Calculated properties

[binary-encounter-Bethe (BEB) theory on Hartree-Fock orbitals with an ωB97M-V threshold] gaseous WH2F, name: fluorodihydridotungsten (remark: not checked against measurements; Hartree-Fock's electronic state may differ from DFT's): total electron impact ionisation cross-section at 70 eV = 6.75 Å², total electron impact ionisation cross-section at 100 eV = 6.65 Å², total electron impact ionisation cross-section at 200 eV = 5.45 Å², total electron impact ionisation cross-section at 500 eV = 3.32 Å², total electron impact ionisation cross-section at 1000 eV = 2.04 Å²
[binary-encounter-Bethe (BEB) theory on Hartree-Fock orbitals with an ωB97M-V threshold] gaseous AlCl(NH2)2, name: diamidochloroaluminium (remark: not checked against measurements): total electron impact ionisation cross-section at 70 eV = 10.8 Å², total electron impact ionisation cross-section at 100 eV = 10.5 Å², total electron impact ionisation cross-section at 200 eV = 8.22 Å², total electron impact ionisation cross-section at 500 eV = 4.78 Å², total electron impact ionisation cross-section at 1000 eV = 2.88 Å²
[binary-encounter-Bethe (BEB) theory on Hartree-Fock orbitals with an ωB97M-V threshold] gaseous SeH(OMe), name: hydrido(methoxo)selenium (remark: not checked against measurements): total electron impact ionisation cross-section at 70 eV = 8.52 Å², total electron impact ionisation cross-section at 100 eV = 8.28 Å², total electron impact ionisation cross-section at 200 eV = 6.55 Å², total electron impact ionisation cross-section at 500 eV = 3.84 Å², total electron impact ionisation cross-section at 1000 eV = 2.32 Å²
[binary-encounter-Bethe (BEB) theory on Hartree-Fock orbitals with an ωB97M-V threshold] gaseous RuOI2, name: diiodooxoruthenium (remark: not checked against measurements; Hartree-Fock's electronic state may differ from DFT's; a ground state's spin is unsure): total electron impact ionisation cross-section at 70 eV = 15.0 Å², total electron impact ionisation cross-section at 100 eV = 14.3 Å², total electron impact ionisation cross-section at 200 eV = 11.0 Å², total electron impact ionisation cross-section at 500 eV = 6.38 Å², total electron impact ionisation cross-section at 1000 eV = 3.85 Å²
[binary-encounter-Bethe (BEB) theory on Hartree-Fock orbitals with an ωB97M-V threshold] gaseous Mg(SiH3)Cl, name: chloro(silyl)magnesium (remark: not checked against measurements): total electron impact ionisation cross-section at 70 eV = 10.5 Å², total electron impact ionisation cross-section at 100 eV = 9.68 Å², total electron impact ionisation cross-section at 200 eV = 7.09 Å², total electron impact ionisation cross-section at 500 eV = 3.91 Å², total electron impact ionisation cross-section at 1000 eV = 2.31 Å²
[binary-encounter-Bethe (BEB) theory on Hartree-Fock orbitals with an ωB97M-V threshold] gaseous SeI4, name: selenium tetraiodide (remark: not checked against measurements): total electron impact ionisation cross-section at 70 eV = 24.3 Å², total electron impact ionisation cross-section at 100 eV = 22.1 Å², total electron impact ionisation cross-section at 200 eV = 15.9 Å², total electron impact ionisation cross-section at 500 eV = 8.65 Å², total electron impact ionisation cross-section at 1000 eV = 5.08 Å²
[binary-encounter-Bethe (BEB) theory on Hartree-Fock orbitals with an ωB97M-V threshold] gaseous Ti(MeCp)Br3, name: tribromo(methylcyclopentadienyl)titanium (remark: not checked against measurements; Hartree-Fock's electronic state may differ from DFT's): total electron impact ionisation cross-section at 70 eV = 27.1 Å², total electron impact ionisation cross-section at 100 eV = 26.0 Å², total electron impact ionisation cross-section at 200 eV = 20.2 Å², total electron impact ionisation cross-section at 500 eV = 11.7 Å², total electron impact ionisation cross-section at 1000 eV = 7.06 Å²
[binary-encounter-Bethe (BEB) theory on Hartree-Fock orbitals with an ωB97M-V threshold] gaseous SeH(OEt), name: ethoxohydridoselenium (remark: not checked against measurements): total electron impact ionisation cross-section at 70 eV = 11.0 Å², total electron impact ionisation cross-section at 100 eV = 10.7 Å², total electron impact ionisation cross-section at 200 eV = 8.48 Å², total electron impact ionisation cross-section at 500 eV = 4.97 Å², total electron impact ionisation cross-section at 1000 eV = 3.01 Å²